{"compound": "Ti3TaAl2", "space_group": "P-6m2", "method": "DFT-r2SCAN", "heat of formation [eV per atom]": -0.3}